Simulation summary

Y5SnSe4(100) surface [I4/m], 13.7 Å thick film by r2SCAN → mean NN distance 2.838 Å, extent of the slab's atomic coordinates along the surface normal 13.09 Å, shortest interatomic contact 2.727 Å
VSnS2Se2 [Pm] by r2SCAN → calculated bandgap energy 0.00 eV
ErOs2Si2 [I4/mmm], (100) surface, 4.1 Å film by PBEsol → electron work function 4.43 eV
beta-SrHN(010) surface, 7.8 Å thick film by TASK (remark: doubtful) → calculated bandgap energy 2.43 eV
MgPbSSe [P-6m2] by PBEsol (remark: without LO-TO splitting) → highest Γ-point phonon frequency 347 cm-1
Zn2Si3O8 [C2/m], neutral O vacancy defect (Vac_O) (next to 3 Si and 1 Zn), 39 atoms/cell by HSE06 → calculated largest spacing between adjacent energy levels near the Fermi level 4.150 eV, calculated highest occupied to lowest unoccupied eigenvalue gap 4.150 eV
Sr6N2OF3 [C2/m], neutral F vacancy defect (Vac_F) (site 1 of 2), 36-atom cell, μ_i = μ_i(pure element) by r2SCAN → E_f 5.71 eV
Pt3S2Se2Te2 [C2/m], (001) surface, 17.4 Å film by PBEsol → calculated bandgap energy 0.00 eV
FeIr6Pt [P4/mmm], neutral Fe vacancy defect (Vac_Fe), 32 atoms/cell by r2SCAN+rVV10 (remark: doubtful) → net spin magnetic moment per cell 8.349 μ_B
Ta2NbMo3 [P4/mmm], neutral Ta vacancy defect (Vac_Ta), 24-atom cell, μ_i = μ_i(pure element) by PBEsol → E_f 4.93 eV
GaAl2Sb3 [P2], substitutional Sn impurity at the Al site (Sn_Al) (site 1 of 3), site fraction 1/8 by HSE06 → calculated largest spacing between adjacent energy levels near the Fermi level 0.949 eV, calculated highest occupied to lowest unoccupied eigenvalue gap 0.000 eV
CeCoC2 [Cc] by PBEsol → atomic volume 12.2 Å³ per atom
Pd3AuSn2Sb6 [R-3] by r2SCAN → DOS within ~0.4 eV of E_F 0.432 states/eV per atom
γ′-trinickel aluminide, substitutional Cu impurity at the Al site (Cu_Al), site fraction 1/8 by LDA → DOS within ~0.4 eV of E_F 1.149 states/eV per atom, spin polarisation near the Fermi level -18.49 %, net spin magnetic moment per cell 5.138 μ_B, maximum atom-resolved spin moment 0.235 μ_B
AgBC4N4 [P-43m], Al substituting for Ag, 1 in 4 by N12 → net spin magnetic moment per cell 1.998 μ_B, maximum atom-resolved spin moment 0.138 μ_B
Sc6GeS5(010) surface [C2/m], 5.5 Å thick film by PBEsol (remark: doubtful) → electron work function 2.92 eV
Ba6Ni5O15 [R32], substitutional Ca impurity at the Ba site (Ca_Ba) (8-fold site), site fraction 1/6 by PBEsol (remark: doubtful) → calculated largest spacing between adjacent energy levels near the Fermi level 0.220 eV
TiPd2 [I4/mmm], Au substituting for Pd, 1 in 18 by PBEsol → energy of substitution -0.01 eV
Ga8Te3Se5 [P3m1], substitutional Sb impurity at the Se site (Sb_Se) (site 5 of 5), doped with 6.67% antimony by r2SCAN+D3(BJ) (remark: doubtful) → net spin magnetic moment per cell 0.126 μ_B, maximum atom-resolved spin moment 0.031 μ_B
Ge2SeTe(010) surface [Cm], 10.1 Å thick film by r2SCAN → surface energy 0.33 J/m²
W2V2S5Te3 [Pm], neutral W vacancy defect (Va_W) (4-fold site), 24 atoms/cell by r2SCAN+D3(BJ) → DOS within ~0.4 eV of E_F 0.502 states/eV per atom
Nb3Sb2Te5 [I-43m], substitutional W impurity at the Nb site (W_Nb), site fraction 1/12 by HSE06 → calculated largest spacing between adjacent energy levels near the Fermi level 1.147 eV, calculated highest occupied to lowest unoccupied eigenvalue gap 0.000 eV
Li2NiO2, (0001) film, thickness of about 10 Å, with substitution of the outermost Li by Na by PBEsol → electron work function 3.06 eV
ZrTa6W [Pm-3] by PBEsol → atomic volume 18.2 Å³ per atom
Ti2Co3IrPt2 [C2/m] by r2SCAN (remark: doubtful) → bulk modulus B_0 224 GPa
SrBi2O6 [P-31m], Ge substituting for Bi, 1 in 6 by LDA+U → calculated largest spacing between adjacent energy levels near the Fermi level 1.194 eV, calculated highest occupied to lowest unoccupied eigenvalue gap 0.000 eV; vs lab value: undoped SrBi2O6 (P-31m): optical gap 2.0 eV (diffuse reflectance)
Sc2Pd2Sn [P4/mbm] by PBEsol → DOS within ~0.4 eV of E_F 0.570 states/eV per atom
BaAuGe [P63/mmc], substitutional Zn impurity at the Au site (Zn_Au), site fraction 1/8 by PBEsol → DOS within ~0.4 eV of E_F 0.701 states/eV per atom
VZn2Ga [P4/mmm], neutral Zn antisite on the Ga site (Zn_Ga), 32-atom cell, μ_i = μ_i(pure element) by LDA (remark: doubtful: it includes the strain energy of another functional's geometry) → E_f 0.20 eV
ScHfN [P3m1], neutral Sc vacancy defect (Vac_Sc), 27-atom cell, μ_i = μ_i(pure element) by r2SCAN-L (remark: doubtful: it includes the strain energy of another functional's geometry) → E_f 3.22 eV
WRhPtNi [I-4m2] by rev-vdW-DF2 (remark: doubtful: it includes the strain energy of another functional's geometry) → formation energy from the elements -0.26 eV/atom
VCr8 [I4/mmm] by MACE-MPA-0 (machine-learned potential) (remark: without LO-TO splitting) → highest Γ-point phonon frequency 327 cm-1